DFT results

Compound; Symmetry; System; Theory; Remark; Result
strontium gallate; P21, No. 4; Ga_Sr; HSE06 hybrid DFT; -; "charge-state transition level (+1/0) referenced to the VBM 3.46 eV; charge-state transition level (+1/0) under the CBM 1.35 eV; charge-state transition level (0/-1) referenced to the VBM 3.60 eV; charge-state transition level (0/-1) under the CBM 1.21 eV"
2H-tin(IV) sulfide; P-3m1, No. 164; Vac_S; r²SCAN+rVV10 with HSE06 band edges; further charges may be stable; "charge-state transition level (+2/0) referenced to the VBM 1.53 eV; charge-state transition level (+2/0) under the CBM 0.79 eV"